Compound  Symmetry  Theory  Result
Ni5CoLi3Ge3  Imm2, orthorhombic  PET-OMat-S (machine-learned potential)  modulus of rigidity (Hill average) 35.95 GPa; polycrystalline Young's modulus (Hill) 99.00 GPa; highest Gamma-point phonon wavenumber of the calculated cell 466.3 cm⁻¹; energy of mixing ΔE_mix (reference states: LiCo2Ge and LiNi2Ge, both in space group Fm-3m) -2.754 meV atom⁻¹; VRH Poisson's ratio 0.377; longitudinal wave speed cL in a polycrystal 5.012 km s⁻¹
ZnCu2GeSe3Te  Cm, monoclinic  PET-OMat-S (machine-learned potential)  modulus of rigidity (Hill average) 24.99 GPa; polycrystalline Young's modulus (Hill) 65.29 GPa; VRH Poisson's ratio 0.306; longitudinal wave speed cL in a polycrystal 4.040 km s⁻¹; transverse acoustic velocity vT in polycrystalline form 2.135 km s⁻¹; Debye temperature ΘD from the average sound velocity 246.9 K